First-principles data

hydroxyl-terminated α-Al₂O₃(0001) at a bridging OH coverage of 15.3 nm⁻², Ta atom (in Br5Ta; bonded to 5 Br, and to O of the surface) of reacted TaBr5 (turned into Br5HOTa (with OH from the slab, with no bond to the surface)), surface coverage 0.73 nm⁻² by r²SCAN+rVV10 (remark: other products may be lower) -> shortest bond length Ta-Br 2.49 Å, longest bond length Ta-Br 2.56 Å, bond length Ta-O (to the surface) 1.95 Å, height above the adsorbate-free surface's top heavy atom 3.0 Å